Calculated properties

rhombohedral GaIn4As3Sb2 in R3m, #160 was studied in PET-OMat-S (machine-learned potential), where its C44 equals 20.25 GPa, its Voigt-Reuss-Hill Poisson ratio ν_VRH equals 0.278, its theoretical Vickers hardness (Hv, empirical model) equals 3.461 GPa, its longitudinal wave velocity of the polycrystalline aggregate equals 3.738 km/s, its polycrystalline transverse sound velocity equals 2.074 km/s and its Debye temperature ΘD from the average sound velocity equals 218.8 K. Within r²SCAN, CoGe2 in Cmce (+1.5% biaxial strain in the (001) plane) is found to have an average volume per atom of 14.4 Å³ per atom.